When Ni₄Co (I4/m) is calculated with GGA-PBEsol, the density is 9.411 g/cm³, the mean distance to the nearest neighbour is 2.438 Å, the lattice constant a is 5.477 Å, the lattice constant c is 3.456 Å and the mean distance from Ni to its 8 nearest neighbours is 2.444 Å.
When Pd2SiGe (Pmc21) (3 + 3 superlattice) is calculated with GGA-PBEsol, the mean distance from Si to its 8 nearest neighbours is 2.576 Å.
We ran vdW-DF2 on a nanosheet of HfSeTe (remark: doubtful) and found that its ionization potential is 5.33 eV.
We ran HSE06@PBE on a nanosheet of WSSe (bilayer, 180° twist, Se on top of W) (remark: doubtful) and found that its electron affinity is 4.36 eV.